Computed values

Task: estimate the r²SCAN+rVV10 result for a loss peak (mostly the scissor of NH2 bonded to Si; the lower in wavenumber of 2 such) in the infrared difference spectrum (after less before, reacting groups only, field normal to the surface, 20 cm-1 line width) of the step N-H* + HfCl4 → N-HfCl3* + HCl on α-cristobalite SiO2(101) with 4.9 NH2 per nm² (1.6 nm² cell) (remark: such values missed their lab check in r2SCAN+rVV10; one of several forms of this termination; the product may have lower forms).
Answer: harmonic wavenumber 1560 cm-1

Task: estimate the r²SCAN on r²SCAN+rVV10 geometries result for the reaction Zn-O + H2O → Zn-OH + H-O of one molecule with one Zn-O bond in InGaZnO4 with an amorphous structure (at one 1.97 Å bond of the attacked ZnO4 unit, selected for low transition-state energy, the leaving O bound to 2 Zn and 2 In at 84°, 113° and 166° from the bond) (remark: barely checked against measurements; a learned potential made the glass; other bonds change too; probably about 0.2 eV too low, to judge by coupled cluster on molecules; the search is unsure in glasses with a metal; the attacked bond doesn't fully break).
Answer: transition-state energy (relative to the free gas and the empty glass) 0.13 eV

Q: What does transition-state theory on r²SCAN+rVV10 give for Mo(CO)6 adsorbed on a full inhibitor layer of methanethiol (bound by MeSH + OH* → CH3S* + H2O; 4.5 per nm²) on amorphous Al2O3 film surface with an areal OH density of 7.2/nm² (slab cell with a surface area of 1.11 nm²) (remark: not checked against measurements; one patch of a glass that a learned potential made; the slab has a lower form; with estimated vibrations)?
A: The Arrhenius activation energy of molecular desorption (250 °C) is 0.57 eV, the log10 of the prefactor of molecular desorption in s⁻¹ (250 °C) is 16.4, the log10 of the rate constant of molecular desorption in s⁻¹ (150 °C) is 9.6, the log10 of the rate constant of molecular desorption in s⁻¹ (250 °C) is 10.9 and the log10 of the rate constant of molecular desorption in s⁻¹ (350 °C) is 11.8.

Q: What does CCSD(T)//ωB97X-D3(BJ) give for the gas-phase dissociation RuF(CO)2 → Ru(CO)2 + F (remark: not checked against measurements)?
A: The bond dissociation energy at 0 K is 4.71 eV.